Computed values

Calculations on a (100) film of SrMgPd (about 8 Å thick, with Si for the outermost Pd) with HISS yield an average DOS within approximately ±0.2 eV of the Fermi level of 0.410 states/eV per atom.